Task: estimate the r2SCAN result for Zn3Mo(211) (Pm-3m).
Answer: surface formation energy 2.17 J m⁻²

Task: estimate the r2SCAN result for the (111) surface of Ba2LaAgF8 (I4/mmm).
Answer: surface formation energy 0.45 J m⁻²

Task: estimate the r2SCAN+rVV10 result for cotunnite-type ThS2(010).
Answer: surface formation energy 0.87 J m⁻²

Task: estimate the r2SCAN result for the (010) surface of La2ZnPdO6 (P21/c).
Answer: surface formation energy 1.40 J m⁻²

Q: What does r2SCAN+rVV10 give for the (100) surface of TiSnO4 (Cmmm)?
A: The surface formation energy is 1.54 J m⁻².

Task: estimate the r2SCAN result for the (10-10) surface of Sc2MgZn3 (P-3m1).
Answer: surface formation energy 1.42 J m⁻²

Task: estimate the r2SCAN result for VK2Te3O12(01-12) (R-3m).
Answer: surface formation energy 0.76 J m⁻²

Task: estimate the r2SCAN result for Ni2Th4C5(112) (Pmmm) (spin-paired calculation).
Answer: surface formation energy 1.25 J m⁻²

Q: What does r2SCAN give for Al5RuMn4(110) (Pmmm)?
A: The surface formation energy is 1.64 J m⁻².

Q: What does r2SCAN+rVV10 give for P(-111) (P-1)?
A: The surface formation energy is 0.14 J m⁻².

Q: What does r2SCAN give for the (100) surface of La2Ni4ZnSi3 (P-4m2) (no spin)?
A: The surface formation energy is 1.44 J m⁻².

Task: estimate the r2SCAN result for Cu3IrMg2(10-11) (R-3m).
Answer: surface formation energy 1.52 J m⁻²

Task: estimate the r2SCAN+rVV10 result for the (102) surface of ZnIn2Te4 (I-4).
Answer: surface formation energy 0.51 J m⁻²

Q: What does r2SCAN give for cubic TiO(311) (remark: perhaps lowered by a distortion)?
A: The surface formation energy is 0.93 J m⁻².

Task: estimate the r2SCAN result for ZnCoLa3(010) (C2/m) (spin-paired calculation).
Answer: surface formation energy 0.79 J m⁻²

Task: estimate the r2SCAN result for Ag2CaGe2(110) (I4/mmm).
Answer: surface formation energy 0.90 J m⁻²

Q: What does r2SCAN+rVV10 give for InSiS3(1-10) (P1) (remark: may be polar)?
A: The surface formation energy is 0.53 J m⁻².

Task: estimate the r2SCAN result for the (103) surface of MgBeTe2 (I-42d).
Answer: surface formation energy 0.49 J m⁻²

Q: What does r2SCAN give for Zn2OSe(102) (I-42d)?
A: The surface formation energy is 0.54 J m⁻².

Q: What does r2SCAN+rVV10 give for MgLi2H4(110) (Cmmm) (remark: may be polar)?
A: The surface formation energy is 1.32 J m⁻².

Task: estimate the r2SCAN result for Cu3Pd4(11-1) (C2/m).
Answer: surface formation energy 1.60 J m⁻²

Task: estimate the r2SCAN result for the (101) surface of MgHgGe2P4 (I-4).
Answer: surface formation energy 0.81 J m⁻²

Task: estimate the r2SCAN result for Ta2BiO6F(112) (Imma) (remark: perhaps lowered by a distortion).
Answer: surface formation energy 0.79 J m⁻²

Task: estimate the r2SCAN+U result for Fe2GeO5(1-10) (P-1).
Answer: surface formation energy 1.08 J m⁻²

Task: estimate the r2SCAN result for the (111) surface of HfZrW4 (F-43m).
Answer: surface formation energy 3.33 J m⁻²

Task: estimate the r2SCAN+rVV10 result for MnTa2B2(301) (P4/mbm).
Answer: surface formation energy 3.69 J m⁻²

Q: What does r2SCAN give for Bi2CoY6(11-20) (P-62m) (spin-paired calculation)?
A: The surface formation energy is 0.86 J m⁻².

Task: estimate the r2SCAN result for the (20-21) surface of LuCo3Be2 (P6/mmm).
Answer: surface formation energy 2.33 J m⁻²

Q: What does r2SCAN give for the (11-21) surface of ScIrGe (P-62m)?
A: The surface formation energy is 1.67 J m⁻².

Task: estimate the r2SCAN result for Au2BaGeSe4(001) (I222).
Answer: surface formation energy 0.29 J m⁻²

Q: What does r2SCAN give for AlY5S4(310) (I4/m)?
A: The surface formation energy is 0.70 J m⁻².

Q: What does r2SCAN+rVV10 give for the (11-1) surface of AuGaTeS (Cc)?
A: The surface formation energy is 0.59 J m⁻².